compound & case & theory & remark & result \\
\hline
homogeneous gas reaction GaF$_3$ + SiCl$_3$ → GaF$_2$ + SiCl$_3$F (abstraction route) & - & PBE0-D3(BJ)//ωB97X-D3(BJ) & the same calculation in ωB97M-V missed its lab check on activation energies & 298 K activation enthalpy for the doublet channel measured from the separated-reactant asymptote -29.9 kJ mol⁻¹ \\
gaseous As(OiPr)2 & name: diisopropoxoarsenic & ωB97M-V//ωB97X-D3(BJ) & not checked against measurements & EA_adiab 1.03 eV \\
reaction of Si(OH)$_3$(OSi(OSiH$_3$)$_3$) with H$_2$O in water to yield Si(OH)$_4$ and Si(OH)(OSiH$_3$)$_3$ & un-ionized molecules at 1 M in pure water, without explicit solvation & LC-ωPBE-D3(BJ)/SMD//B3LYP-D4 & checked against only a few measurements & G(products) − G(reactants) at 25 °C 7.8 kJ mol⁻¹ \\
amorphous In-Zn-O with In:Zn = 2:1 & In atom (bonded to 6 O; to 5 O without the defect; 2.63 Å from the defect) at interstitial H (charge +1; as a hydroxyl; nearest metals In at 2.6 Å, In at 2.6 Å, In at 2.6 Å, In at 2.7 Å and Zn at 2.8 Å) & r²SCAN & such values missed their lab check, which had only other elements; a learned potential made the glass; includes a lasting rearrangement of the glass & ¹¹⁵In C_Q 112 MHz; quadrupole asymmetry parameter η 0.53 \\